DFT-r2SCAN gives PuFeH₈ (Fm3̄m, no. 225) a density of 7.71 g/cm³, an energy above competing phases of 140 meV/atom, a cohesive energy of 2.76 eV/atom and a states at Fermi level of 0.12 per eV per atom.

DFT-r2SCAN gives YFeSnH (P4/nmm, no. 129) (remark: the magnetic order is undecided) a largest atomic moment of 2.97 μB, a magnetisation of 0.50 T, a size of the spin polarisation at Fermi level of 0.0 % and a lead of parallel spins over the best other order of 3 meV per magnetic atom.

DFT-r2SCAN gives TiCrB₄ (Pmma, no. 51) a volume of 8.2 Å³/atom.

r2SCAN+rVV10 predicts that TlSrCl3 (Pnma) has a net moment of 0.00 μB/atom.

DFT-PBE gives KBa₂VS₅ (I4/mcm, no. 140) a computed band gap of 0.47 eV.

DFT-r2SCAN gives Cs₂AgF₆ (Cmcm, no. 63) (anion: F) an energy of hydrolysis to HF of -2.27 eV per H₂O.

DFT-r2SCAN gives Ta₂Se₃ (P2₁/m, no. 11) a density of 9.78 g/cm³, an energy above competing phases of 19 meV/atom, a cohesive energy of 5.55 eV/atom and a states at Fermi level of 0.38 per eV per atom. Measurements on Ta2Se3 (P21/m) find a density of 10.04 g/cm³ (Mo2S3 type, X-ray density, X-ray diffraction).

DFT-r2SCAN predicts that HfRhIn (F4̄3m, no. 216) has a density of 10.41 g/cm³, an energy above competing phases of 217 meV/atom, a cohesive energy of 5.24 eV/atom and a states at Fermi level of 1.44 per eV per atom.